With HSE06, we obtain for the S jump along Si²⁺-O-Si³⁺ at SiO2/Si(110) (interface model C, across site 30, ∠Si-O-Si = 148°) a ΔE_f referenced to the same atom in the Si crystal of 1.59 eV, a site energy difference (final site minus initial site) of 0.02 eV and a migration energy barrier of 0.37 eV.

Calculations on O migrating along the Si⁰–Si³⁺–O path at the Si(110)/SiO2 interface under +1.0% strain (model H, entry 52: Si–Si = 2.31 Å, Si–O–Si = 146°) with HSE06 yield a ΔE_f referenced to the same atom in the Si crystal of -1.25 eV and a site energy difference (final site minus initial site) of 5.19 eV.

Calculations on Se hopping along Si⁰-Si²⁺-Ge(for O) at a Si(001)/SiO2 interface, model B (entry 45: Si-Si 2.33 Å, Si-O-Si 149°) with HSE06 yield a ΔE_f referenced to the same atom in the Si crystal of -0.69 eV.

Calculations on P diffusion via the O-Si⁴⁺-O pathway in amorphous SiO2 (model D, site 128, Si-O-Si bond angles of 150° and 133°) with HSE06 yield a ΔE_f referenced to the same atom in the Si crystal of 4.53 eV, a site energy difference (final site minus initial site) of -1.85 eV and a migration energy barrier of 1.90 eV.

With HSE06, we obtain for the Ge migration path Si(0)-Si(+2)-O at the SiO2-on-Si(001) interface (model A, entry 47, Si-Si spacing 2.36 Å, Si-O-Si angle 147 deg) a ΔE_f referenced to the same atom in the Si crystal of 3.82 eV, a site energy difference (final site minus initial site) of -0.450 eV and a migration energy barrier of 0.41 eV.

With HSE06, we obtain for As hopping along O-Si⁴⁺-S(for O) at a Si(110)/SiO2 interface, model E (around 20: Si-O-Si 148° and 132°) at -5.0% strain a ΔE_f referenced to the same atom in the Si crystal of 4.53 eV and a site energy difference (final site minus initial site) of -1.07 eV.

Calculations on Be hopping along O-Si⁴⁺-O in amorphous SiO2, model A (around 80: Si-O-Si 138° and 171°) with HSE06 yield a ΔE_f referenced to the same atom in the Si crystal of -0.11 eV and a site energy difference (final site minus initial site) of -0.170 eV.

Calculations on the Si⁰→Si¹⁺→O diffusion step of bismuth at the (001)-oriented Si/SiO2 boundary (interface model B, entry no. 66, Si–Si = 2.44 Å, Si–O–Si = 167°) with r2SCAN (VASP, on a learned potential's structure, mesh: 4) yield a ΔE_f referenced to the same atom in the Si crystal of 2.18 eV.